DFT results

DD-RSH-CAM run on tetragonal MgZnSe2 [No. 115], zirconium replacing magnesium, alloy with ordered site occupancies finished: luminescence band width at 300 K for capture of a hole by the defect with charge +1 = 0.36 eV
DFT-HSE06 run on monoclinic GaAl7N8 [No. 8], lead replacing aluminum, ordered alloy, Wyckoff position 2a, coordinated by 4 N at an average distance of 1.90 Å (remark: a charge may not be stable; this method missed its lab check on levels) finished: luminescence band width at 300 K for capture of a hole by the defect with charge 0 = 0.63 eV
DD-RSH-CAM run on cubic BN [No. 216], cerium replacing boron (remark: not converged with the cell's size; not checked against measurements) finished: luminescence band width at 300 K for capture of a hole by the defect with charge 0 = 0.61 eV
DD-RSH-CAM run on ScAl7N8 [Cm], Sr on Sc's site, an ordered alloy (remark: this method missed its lab check on levels) finished: emission FWHM at 300 K for electron capture in charge state 0 = 0.65 eV